First-principles data

B3LYP-D4/C-PCM with no outer waters gives aqueous [CoI2(H2O)4] (octahedral, quartet) a harmonic frequency of the highest-energy normal mode of 3811 cm⁻¹. B3LYP-D4/C-PCM with no outer waters gives aqueous [SbF4(OH)]²⁻ (distorted square pyramidal, singlet) a harmonic frequency of the highest-energy normal mode of 3770 cm⁻¹. B3LYP-D4/C-PCM with no outer waters predicts that the uncharged aqueous species [Pt(C6H5N3)(OH)4(H2O)] (octahedral, singlet, ligand bound by 1 ring N, protonated at ring N; ligand, in any protonation state: benzotriazole) has a harmonic frequency of the highest-energy normal mode of 3767 cm⁻¹. B3LYP-D4/C-PCM with no outer waters gives [Cd(C2H8N2)(OH)(H2O)2]+ in aqueous media (distorted trigonal bipyramidal, singlet, ligand bound by 2 amine N; ligand, in any protonation state: ethylenediamine) a harmonic frequency of the highest-energy normal mode of 3839 cm⁻¹. B3LYP-D4/C-PCM with no outer waters gives aqueous [Ga(C2H4NO2)3] (octahedral, singlet, ligand bound by 3 amine N and 3 carboxyl O; ligand, in any protonation state: glycinate) a harmonic frequency of the highest-energy normal mode of 3546 cm⁻¹. B3LYP-D4/C-PCM with no outer waters predicts that [Ca(HSO4)(H2O)7]+ in aqueous media (square antiprismatic, singlet, ligand bound by 1 sulfuryl O, protonated at sulfuryl O; ligand, in any protonation state: sulfate) has a harmonic frequency of the highest-energy normal mode of 3852 cm⁻¹. B3LYP-D4/C-PCM with no outer waters gives the uncharged aqueous species [Mo(C2H3O2)(OH)3(H2O)2] (distorted octahedral, triplet, ligand bound by 1 carboxyl O; ligand, in any protonation state: acetate) a harmonic frequency of the highest-energy normal mode of 3827 cm⁻¹. B3LYP-D4/C-PCM with no outer waters gives [Ce(C2F3O2)(H2O)8]²⁺(aq) (tricapped trigonal prismatic, doublet, ligand bound by 1 carboxyl O; ligand, in any protonation state: trifluoroacetate) a harmonic frequency of the highest-energy normal mode of 3837 cm⁻¹. B3LYP-D4/C-PCM with no outer waters predicts that aqueous [Cu(C2H3O2)3]²⁻ (distorted T-shaped, singlet, ligand bound by 3 carboxyl O; ligand, in any protonation state: acetate) has a harmonic frequency of the highest-energy normal mode of 3155 cm⁻¹. B3LYP-D4/C-PCM with no outer waters predicts that [Bi(CH3N5)(OH)2(H2O)3]+ in aqueous media (distorted octahedral, singlet, ligand bound by 1 ring N, protonated at ring N; ligand, in any protonation state: 5-aminotetrazolate) has a harmonic frequency of the highest-energy normal mode of 3840 cm⁻¹. B3LYP-D4/C-PCM with no outer waters predicts that [CuF2(H2O)4]+ in aqueous media (octahedral, triplet) has a harmonic frequency of the highest-energy normal mode of 3783 cm⁻¹. B3LYP-D4/C-PCM with no outer waters gives [Ag(C2O4)(OH)]2- in aqueous media (linear, singlet, ligand bound by 1 carboxyl O; ligand, in any protonation state: oxalate) a harmonic frequency of the highest-energy normal mode of 3799 cm⁻¹. B3LYP-D4/C-PCM with no outer waters predicts that [TiCl3(OH)2(H2O)]2- in aqueous media (distorted octahedral, doublet) has a harmonic frequency of the highest-energy normal mode of 3811 cm⁻¹. B3LYP-D4/C-PCM with no outer waters gives the uncharged aqueous species [Hf(C9H6NO)(OH)3(H2O)] (distorted octahedral, singlet, ligand bound by 1 phenolic O and 1 ring N; ligand, in any protonation state: 8-hydroxyquinolinate) a harmonic frequency of the highest-energy normal mode of 3858 cm⁻¹. B3LYP-D4/C-PCM with no outer waters gives [CuF(H2O)5]²⁺(aq) (octahedral, triplet) a harmonic frequency of the highest-energy normal mode of 3772 cm⁻¹. B3LYP-D4/C-PCM with no outer waters gives [TeOF4]2- in aqueous media (square pyramidal, singlet) a harmonic frequency of the highest-energy normal mode of 759 cm⁻¹. B3LYP-D4/C-PCM with no outer waters predicts that aqueous [Zn(CH2N5)2(OH)(H2O)]⁻ (distorted tetrahedral, singlet, ligand bound by 2 ring N; ligand, in any protonation state: 5-aminotetrazolate) has a harmonic frequency of the highest-energy normal mode of 3821 cm⁻¹. B3LYP-D4/C-PCM with no outer waters predicts that the uncharged aqueous species [VO(C2H6O7P2)(H2O)3] (distorted octahedral, doublet, ligand bound by 2 phosphoryl O, protonated at alcohol O and phosphoryl O ×2; ligand, in any protonation state: 1-hydroxyethane-1,1-diphosphonate) has a harmonic frequency of the highest-energy normal mode of 3808 cm⁻¹.